PBEsol on HSE06 geometries predicts that a nearest-neighbor Ga_Al–H_i pair in wurtzite aluminium nitride (charge 0, spin 1/2, about Cs symmetry, nucleus: H with 3 Al at 1.97 Å and 3 N at 2.11 to 2.12 Å, part of the defect and with the most spin) (remark: this charge is never the stable one) has an isotropic ¹H HFCC a_iso of 1007 MHz, a T(¹H) (A∥ = A_iso + 2T) of -0.26 MHz and an atomic spin population (Voronoi partitioning) of 0.489 electrons.